Calculations on Li3V5O8 (R-3m) with r²SCAN yield a formation energy from the elements of -2.50 eV atom⁻¹.
With r²SCAN+rVV10, we obtain for Ge1 Mn2 Rh3 (Immm, #71) a calculated band gap of 0.00 eV.
Calculations on Pa1 Pt1 Si1 (P-3m1, #164) with r²SCAN yield a formation energy from the elements of -1.04 eV atom⁻¹.
Calculations on ordered TiTa0.5Nb0.5 (Cmmm, #65) with r²SCAN yield a magnetic moment per atom of 0.54 μB/atom.
With GGA-PBE, we obtain for TmMg3 (C2/m) an atomic volume of 24.7 Å³ per atom.
With r²SCAN, we obtain for Cr1 K1 O3 Zn1 (R3m, #160) an atomic volume of 11.9 Å³ per atom.
With GGA-PBE, we obtain for F6 Mg1 Mn1 Ni1 (C2/m, #12) a magnetic moment per atom of 0.56 μB/atom.
With r²SCAN, we obtain for Co1 Fe1 Sn1 Ti1 (P4/nmm, #129) a formation energy from the elements of -0.25 eV atom⁻¹.
With r²SCAN+rVV10, we obtain for Cl2 Lu2 N1 (P-3m1, #164) a formation energy from the elements of -2.29 eV atom⁻¹.
Calculations on Bi1 Cs2 Sb2 Tl1 (Cmcm, #63) with r²SCAN+rVV10 yield a magnetic moment per atom of 0.00 μB/atom.
With HSE06, we obtain for α-PbO2-type stannic oxide a formation energy from the elements of -1.67 eV atom⁻¹. Experimentally, SnO2 (tetragonal, P42/mnm) has a formation enthalpy of -580.7 kJ/mol, or -2.006 eV/atom (298 K).
Calculations on Th(SeO3)2 (thorium(IV) selenite) (C2/c, #15) with r²SCAN+rVV10 yield an atomic volume of 15.9 Å³ per atom.
Calculations on Co2 K1 S4 Tc1 (Cm, #8) with r²SCAN+rVV10 yield a formation energy from the elements of -0.64 eV atom⁻¹.
Calculations on La2MgRuO6 (P21/c) with a test of r²SCAN's magnetic order (no splitting calculated) yield a HSE06 mean altermagnetic band splitting of 0.000 eV.
Calculations on Cu3 S2 Tl1 (P-3m1, #164) (element: Tl) with r²SCAN, harmonic yield a r2SCAN wavenumber of the lowest Γ-point optical phonon (negative when imaginary) of 40 cm⁻¹, a highest zone-centre mode frequency from r²SCAN, neglecting LO–TO splitting of 429 cm⁻¹, an ω_min at cell-doubling q-points (r2SCAN, negative if imaginary) of 22 cm⁻¹, a most negative vibrational frequency with the r2SCAN meta-GGA (0 if all frequencies are real) of 0 cm⁻¹, a r²SCAN maximum phonon frequency ω_max of 437 cm⁻¹ and a first moment of the normalized r2SCAN phonon density of states of 161 cm⁻¹.
Calculations on B2 Re1 V1 (Amm2, #38) with r²SCAN yield a modulus of elasticity in shear of 220 GPa and a Young's modulus of elasticity of 543 GPa.